compound & system & theory & remark & result \\
\hline
gas-phase dissociation AlMe2(dmp) → AlMe2 + dmp & dmp: 3-dimethylaminopropyl & B2GP-PLYP-D3(BJ)//ωB97X-D3(BJ) & not checked against measurements & bond dissociation energy at 0 K 4.35 eV \\
TiN(111) with a full layer of O in place of the next N layer, with adsorbed CF$_2$ & intact molecule, surface coverage 1.08 nm^-2 & vdW-DF2 & an idealized termination & shortest bond from adsorbate C to surface Ti 2.13 Å \\
amorphous InGaZnO4 of low density (5.53 g/cm³) & O atom (bonded to 2 Ga; 3.48 Å from the defect) at interstitial H (charge -1; as H on metal; nearest metals Zn at 1.6 Å, Zn at 1.7 Å, In at 3.2 Å, In at 3.4 Å and Zn at 3.4 Å) & r2SCAN & such values missed their lab check; a learned potential made the glass; usually not the lowest form at this charge & quadrupole coupling C_Q of ¹⁷O 4.89 MHz; field-gradient asymmetry η 0.86 \\
SiBr2 adsorbed on Si-terminated ZrSi2(021) (axes c < a < b) & - & RPBE//rev-vdW-DF2 & the same calculation in rev-vdW-DF2 missed its lab check; some starts fell apart, so it may be short-lived & adsorption energy (negative if bound) -1.65 eV; formation energy (against HBr(g), SiH4(g) and H2(g)) -1.79 eV \\
wurtzite GaN with Be on 25% of the cation sites and Sn on 25% of the cation sites & stress-free, one quasi-random Ga24Be12Sn12N48 cell & r²SCAN+rVV10 & - & mean Born effective charge of Ga (perpendicular to c) 2.65 e; mean Born effective charge of Ga (along c) 2.75 e; mean Born effective charge of Be (perpendicular to c) 1.87 e; mean Born effective charge of Be (along c) 1.93 e; mean Born effective charge of Sn (perpendicular to c) 3.25 e; mean Born effective charge of Sn (along c) 3.69 e \\
aqueous conversion of [ZrF4(H2O)4] (dodecahedral, singlet) to [ZrF4(H2O)3] (capped octahedral, singlet) & balanced with H2O(l) & PBE0-D3(BJ)/SMD//B3LYP-D4 with no outer waters & not checked against measurements & standard Gibbs energy change at 25 °C -8.0 kJ/mol \\
amorphous TiO2 with 4.1 OH per nm² & reaction O-H* + MoCl5 → O-MoCl4* + HCl at a full inhibitor layer of acetylacetone (enol) (bound by Hacac + OH* → C5H7O2* + H2O; 2.0 per nm²), 1.46 nm² cell & HSE06-D3(BJ)//r²SCAN+rVV10 & not checked against measurements; one patch of a glass that a learned potential made & transition-state energy (relative to the separated reactants) -0.72 eV; activation barrier (from the adsorbed state) 0.41 eV; shift of the transition-state energy by the inhibitor (inhibited less uninhibited surface, each at its best site) 0.40 eV; reaction energy (from the separated reactants to the adsorbed products) -1.73 eV; reaction energy (from the separated reactants to the separated products) -1.45 eV \\
clean (100) surface of MgO & C atom (in C2H3O2; bonded to 3 H and C) of reacted acetic acid (split into C2H3O2 (on Mg) and H (on O)), coverage 0.71 × 10¹⁴ cm⁻² & PBEsol ΔSCF on r²SCAN+rVV10 geometries & other products may be lower & core-level C 1s binding energy (from the vacuum level of the adsorbate-free surface, calibrated to one measured line) 289.84 eV \\
ring-C6 adsorbed on Si-terminated TaSi2(10-12) & ring-C6: a ring of bare carbon atoms & r²SCAN+rVV10//rev-vdW-DF2 & the same calculation in rev-vdW-DF2 missed its lab check; the surface itself rearranges & formation energy (against CH4(g) and H2(g)) 11.08 eV \\
α-cristobalite SiO$_2$(101) with 4.9 Q³ silanols/nm² & O atom (in C2H7HfO3Zn; bonded to H, Hf and Zn) of the adsorbed product of the step Hf-O-H* + ZnEt2 → Hf-O-ZnEt* + C2H6 (earlier: HfCl4 binds at O-H and loses Cl as HCl, then H2O replaces the grafted group's Cl with OH, releasing HCl (three times)), coverage 0.61 × 10¹⁴ cm⁻² & r²SCAN ΔSCF on r²SCAN+rVV10 geometries & not checked against measurements; the product may have lower forms & core-level O 1s binding-energy shift (relative to O bonded to 2 H in gaseous H2O) -2.00 eV; initial-state part of the O 1s shift (relative to O bonded to 2 H in gaseous H2O) 0.57 eV; final-state (screening) part of the O 1s shift (relative to O bonded to 2 H in gaseous H2O) -2.57 eV \\
reaction of adsorbed H$_2$ with adsorbed F to form adsorbed HF and adsorbed H on ruthenium (0001) & - & rev-vdW-DF2 & not checked against measurements & reaction energy (each species adsorbed separately) 0.08 eV \\
SiH3(NMe2) adsorbed on fluorinated monoclinic HfO2(001), with 7.6 bridging F per nm² & intact molecule, surface coverage 0.95 nm^-2 & HSE06-D3//r²SCAN+rVV10 & not checked against measurements; one of several forms of this termination; the surface is metastable, as it has a lower form; at best metastable, as a reacted form is lower in r2SCAN+rVV10 & adsorption energy (negative if bound) -1.35 eV \\
zircon-type HfSiO$_4$ & V$_{O}$–N$_{O}$, charge state +2, total spin 1/2, point group approx. Cs & r²SCAN on HSE06 geometries & - & net spin on all the Hf atoms -0.02 electrons; net spin on all the N atoms 0.85 electrons; net spin on all the O atoms 0.16 electrons; net spin on all the Si atoms 0.01 electrons \\
gas-phase dissociation Nb(NtBu)F2⁺ → Nb(NtBu)F + F⁺ & - & ωB97M-V//ωB97X-D3(BJ) & not checked against measurements & dissociation energy at 0 K 16.21 eV \\
interstitial O at the coincidence interface of NiAl(110) with two sheets of graphene & one solute atom per 1.04 nm², matched at 9:20 surface cells, rotated by 30°, graphene strained by 0.8% and -1.2% & RPBE+D4 & not checked against measurements; an idealized interface, with no sites tried inside the graphene & segregation energy from an interstitial site in bulk NiAl (negative if bound) (most stable site) -2.66 eV \\
gas-phase dissociation PCl2(NEtMe)⁺ → PCl2⁺ + NEtMe & - & ωB97M-V//ωB97X-D3(BJ) & not checked against measurements; the ion is at best metastable & dissociation energy at 0 K 3.07 eV \\